Calculated properties

bare rutile GeO2(110), ordered monolayer of the thiol C4H10S (R-SH → RS* + H*, R = butyl, H* on a surface anion), 3.74 molecules per nm², 2 per cell by BEEF-vdW on rev-vdW-DF2 geometries (remark: not checked against measurements; sensitive to the slab's thickness) => average reaction energy per adsorbate (uncoated surface and gas as reference, negative = favourable) -0.95 eV
acetylacetone (enol) adsorbed on bare tetragonal W2N(001), of the β-Mo2N type, not dissociated, surface concentration 0.68E14 cm-2 by vdW-DF2 (remark: the surface is metastable, as it has a lower form) => closest bonding distance of adsorbate O to surface W 2.09 angstrom
gaseous AlH2(OSiH3), name: dihydrido(siloxo)aluminium by binary-encounter-Bethe (BEB) theory on G0W0 levels//ωB97X-D3(BJ) (remark: not checked against measurements) => total EI cross section (12 eV) 0.119 Å², total EI cross section (15 eV) 1.28 Å², total EI cross section (20 eV) 3.70 Å², total EI cross section (30 eV) 6.89 Å², total EI cross section (50 eV) 9.15 Å², total EI cross section (70 eV) 9.47 Å²
hafnon (HfSiO<sub>4</sub>), Ti-on-Hf substitution paired with a F-on-O substitution, charge -1, spin 1, about Cs symmetry, nucleus: Ti with 7 O at 2.11 to 2.36 Å, part of the defect and with the most spin by DD-PBE0 on HSE06 geometries (remark: not checked against measurements; the sign means little, as η is near 1) => e²qQ/h of ⁴⁷Ti 40.6 MHz
MoN (Pnma), Bi migration by the vacancy mechanism, on Mo's site, paired with a vacancy of Mo, axes b < c < a, rich limits set by the pure elements or spontaneous vacancies, ignoring other compounds by PBEsol on r²SCAN geometries (remark: the same calculation in r2SCAN missed its lab check; the perfect host can distort, which makes this less sure; a structure wasn't relaxed in its final electronic state; diffusion in real samples may be far faster) => E<sub>a</sub> for diffusion, equilibrium c<sub>v</sub>, Mo-rich 3.26 eV, E<sub>a</sub> for diffusion, equilibrium c<sub>v</sub>, N-rich 2.19 eV
free-standing α-Al<sub>2</sub>O<sub>3</sub>(0001) thin film (corundum, R-3c, 7 cation layers), surface-doped with 1 In for Al per 78 Å² cell (outermost cation layer), 2×2, clean, cell for indices 4.8 × 4.8 × 13.0 Å by r²SCAN+rVV10 (remark: not checked against measurements) => solution energy (taking up bixbyite In2O3 and giving off corundum) 0.757 eV per In, doping-induced change in the vacuum level difference (dopant-side surface minus opposite surface) -0.50 eV
Pt(111) with one Pt atom 2.3 Å below the surface replaced by Rh by r²SCAN+rVV10 on rescaled rev-vdW-DF2 geometries (remark: the same calculation in rev-vdW-DF2 missed its lab check on pure metals) => substitution energy E<sub>sub</sub> (Rh on the Pt site, elemental solid reference states) -0.06 eV, segregation energy relative to the equivalent site 4.6 Å below the surface (negative if this site is favored) 0.00 eV
luzonite-type Ga<sub>3</sub>AlAs<sub>4</sub>, vanadium-on-Ga substitution, chemically ordered alloy by r2SCAN => nearest-neighbour distance d<sub>NN</sub> of V (neighbour: As), charge 0 2.47 angstrom, vanadium displacement from the lattice site in the 0 charge state 0.01 angstrom, nearest-neighbour distance d<sub>NN</sub> of V (neighbour: As), charge -1 2.49 angstrom, vanadium displacement from the lattice site in the -1 charge state 0.15 angstrom
surface reaction cyclo[C(CHCH)CH(O)CHCHCH](ads) → cyclo[C(CHC)CH(O)CHCHCH](ads) + H(ads) on Rh(100) by rev-vdW-DF2 (remark: not checked against measurements) => reaction energy for separately adsorbed reactants and products -0.02 eV
amorphous In-Zn oxide (In:Zn = 1:2), O atom (bonded to 2 In and 2 Zn; 3.24 Å from the defect) at an O vacancy holding one H (charge +1; as H on metal; the missing O was bonded to 4 Zn; nearest metals Zn at 1.9 Å, Zn at 1.9 Å, Zn at 2.0 Å, Zn at 2.5 Å and Zn at 3.5 Å) by r2SCAN (remark: such values missed their lab check; a learned potential made the glass; the sign means little, as η is near 1) => ¹⁷O quadrupolar coupling constant C_Q 1.74 MHz, EFG tensor asymmetry 0.96
bare Cu(111), surface Cu atom (bonded to 9 Cu, and to Al of the adsorbate; 0.1 Å below the adsorbate-free surface's top heavy atom) beside intact adsorbed Al(OMe)3, coverage 1.14 per nm² by PBEsol ΔSCF on r²SCAN+rVV10 geometries (remark: its lab check passed, but had no case like this) => Cu 2p3/2 binding energy (referenced to the Fermi level, calibrated to one measured line) 932.97 eV, Cu 2p3/2 relative binding energy (substrate line set to zero) 0.16 eV
gaseous Ca(allyl)2, name: bis(allyl)calcium by G0W0@ωB97X-D3(BJ)//ωB97X-D3(BJ) => ionisation energy of occupied level 1, counted from the highest, degenerate levels grouped 7.5 eV